Simulation summary

monoclinic Al2GaCuLi2Ge6N12 in Pc, (110) face
functional: DFT (r2SCAN)
remark: may be polar
surface energy σ: 1.96 J/m2

cubic Cr3Ti3O in Fd-3m, (211) face, nonmagnetic calculation
functional: DFT (r2SCAN)
surface energy σ: 2.86 J/m2